{"compound": "Ti at the bcc Mo Σ9 (114)[1-10] symmetric tilt GB", "system": "1 solute atom per 0.84 nm²", "method": "r²SCAN", "remark": "only its sign was checked against measurements", "Rice-Wang change in the work of separation per solute atom (negative if embrittling) (solute at its most stable site on either fracture surface) [eV]": 0.12, "change in the work of separation per area (solute at its most stable site on either fracture surface) [J/m²]": 0.02}
{"compound": "P at the Σ3 symmetric tilt boundary with (112) boundary plane and [1-10] tilt axis in fcc Cu", "system": "1 solute atom per 0.63 nm²", "method": "RPBE", "remark": "only its sign in r2SCAN was checked against measurements", "Rice-Wang change in the work of separation per solute atom (negative if embrittling) (solute left where the cleavage finds it) [eV]": -0.42}
{"compound": "Mn at the Mo(110)/TiN(111) coincidence interface with Ti-terminated TiN", "system": "area per solute 0.98 nm², supercell with 14:13 surface cells, rotation angle 0.8°, in-plane strains in TiN of 0.2% and -2.7%", "method": "r²SCAN", "remark": "this method missed its lab check; an idealized interface, with no sites tried inside the TiN", "Rice-Wang change in the work of separation per solute atom (negative if embrittling) (solute on the TiN fracture surface) [eV]": 0.23, "change in the work of separation per area (solute on the TiN fracture surface) [J/m²]": 0.04}
{"compound": "Al substituting for Si at the (011) twin boundary in C54 TiSi2", "system": "one solute atom per 1.13 nm², with a the shortest axis and c the longest", "method": "PBEsol", "remark": "not checked against measurements; the fracture surfaces are metastable", "Rice-Wang change in the work of separation per solute atom (negative if embrittling) (solute at its most stable site on either fracture surface) [eV]": -0.37}
{"compound": "W at the (20-21)[1-210] symmetric tilt grain boundary in hcp Ru", "system": "one solute atom per 0.72 nm²", "method": "r²SCAN", "remark": "only its sign was checked against measurements; the host has moments that may be an artifact", "Rice-Wang change in the work of separation per solute atom (negative if embrittling) (solute left where the cleavage finds it) [eV]": 0.33, "change in the work of separation per area (solute left where the cleavage finds it) [J/m²]": 0.07}
{"compound": "P substituting for Cu at the metastable Σ5 (310)[001] symmetric tilt grain boundary in θ-CuAl2", "system": "1 solute atom per 0.91 nm²", "method": "r²SCAN", "remark": "not checked against measurements", "Rice-Wang change in the work of separation per solute atom (negative if embrittling) (solute at its most stable site on either fracture surface) [eV]": -0.53, "change in the work of separation per area (solute at its most stable site on either fracture surface) [J/m²]": -0.09, "free-surface segregation energy from a substitutional site in bulk CuAl2 (negative if bound) (solute at its most stable site on either fracture surface) [eV]": -1.41}
{"compound": "interstitial C at the Σ5 (310)[001] symmetric tilt grain boundary in fluorite CoSi2", "system": "1 solute atom per 0.89 nm²", "method": "PBEsol", "remark": "not checked against measurements; the fracture surfaces are metastable", "Rice-Wang change in the work of separation per solute atom (negative if embrittling) (solute at its most stable site on either fracture surface) [eV]": -0.53}